First-principles data

r²SCAN run on interstitial oxygen in the asymmetric Σ75 52.2° grain boundary (3 -4 0)/(2 -11 10) of body-centred cubic tungsten, site ranked 3 of 117 by stability with a machine-learned interatomic potential (1 = most stable), 0.66 solute atoms/nm² (remark: not checked against measurements) finished: energy change on moving the solute from its most stable site in bulk W to this site (negative if bound) = -3.35 eV